We ran r2SCAN on cubic gallium arsenide (GaAs) (F-43m) (under (111)[1-10] shear, all other stress components relaxed) and found that its stored elastic energy under 1.4% shear deformation is 0.5 meV per atom, its stored elastic energy under 3.5% shear deformation is 3.5 meV per atom, its stored elastic energy under 7% shear deformation is 13.6 meV per atom, its stored elastic energy under 10.5% shear deformation is 30.1 meV per atom, its stored elastic energy under 14% shear deformation is 52.4 meV per atom and its stored elastic energy under 17.5% shear deformation is 79.9 meV per atom.
When HfB2 (P6/mmm) (AlB2-type structure, in shear on (0001) along [1-100], other stresses relaxed) is calculated with r2SCAN (remark: past the first instability in r2SCAN), the stored elastic energy under 24.5% shear deformation is 408.6 meV per atom, the stored elastic energy under 28% shear deformation is 503.7 meV per atom and the stored elastic energy under 31.5% shear deformation is 597.9 meV per atom.
When hexagonal AuSn (P6_3/mmc) (structure type NiAs, shear plane (0001), shear direction [2-1-10], other σij = 0) is calculated with r2SCAN (remark: past the first instability in r2SCAN), the stored elastic energy under 17.5% shear deformation is 52.0 meV per atom, the stored elastic energy under 21% shear deformation is 70.9 meV per atom, the stored elastic energy under 22.4% shear deformation is 78.7 meV per atom, the stored elastic energy under 24.5% shear deformation is 90.8 meV per atom and the stored elastic energy under 28% shear deformation is 112.6 meV per atom.
When tetragonal tantalum trialuminide (TaAl3) (I4/mmm) (D0₂₂ structure, uniaxial strain (not stress) normal to (100), lateral lattice constrained) is calculated with r2SCAN, the strain energy at 1.2% tensile strain is 1.9 meV per atom, the strain energy at 3% tensile strain is 11.5 meV per atom, the strain energy at 6% tensile strain is 43.7 meV per atom, the strain energy at 9% tensile strain is 93.6 meV per atom, the strain energy at 12% tensile strain is 157.9 meV per atom and the strain energy at 15% tensile strain is 233.7 meV per atom.